Within DFT (PBE), KLaO₆Ti₂ (space group Pmm2, no. 25) is found to have a static dielectric constant of 262.7.

cubic perovskite CsCdF3 (space group Pm-3m) (+3.6% shear strain between [001] and [110]) was studied in DFT (PBE), where its static dielectric constant equals 10.1.

Within DFT (PBE), GePtZr (space group F-43m, no. 216) is found to have a static dielectric constant of 21.4.

Within DFT (PBEsol), MgTe (space group P6₃mc, no. 186) (+1% uniaxial strain along [11-20]) is found to have a static dielectric constant of 7.9. When unstrained MgTe (β, wurtzite, P63mc) is measured, the static permittivity is 6.1.

defect chalcopyrite CdIn₂Te₄ (+1.6% uniaxial strain along [001], other dimensions held) was studied in DFT (PBEsol) (remark: doubtful), where its static dielectric constant equals 13.4.

Within DFT (PBEsol), 3C-CGe (+2% biaxial strain in the (001) plane) is found to have a static dielectric constant of 11.3.

Within DFT (PBEsol), BaF₄Zn (space group Cmc2₁, no. 36) (-0.5% uniaxial strain along [100]) is found to have a static dielectric constant of 13.3.

Na₂O (space group Fm-3m, no. 225) (-1.2% uniaxial strain along [111]) was studied in DFT-LDA, where its static dielectric constant equals 6.6. As measured, unstrained Na2O (Fm-3m) has a static permittivity of 15 (at 450 MHz).

ScInN2 (space group P4/mmm) was studied in r2SCAN meta-GGA, where its static dielectric constant equals 51.4.

Within DFT (PBEsol), zinc-blende AlP (space group F-43m, no. 216) is found to have a static dielectric constant of 10.4. Measurements on it find a static permittivity of 9.8 (300 K).

Within DFT (PBEsol), O₂PbTeTi (space group P4mm, no. 99) (remark: doubtful) is found to have a static dielectric constant of 160.7.

wurtzite AlN (space group P63mc) (+3.6% biaxial strain in the (0001) plane, other dimensions held) was studied in DFT (PBEsol), where its static dielectric constant equals 9.6. In experiments on unstrained AlN (hexagonal, P63mc), the static permittivity is 9.1.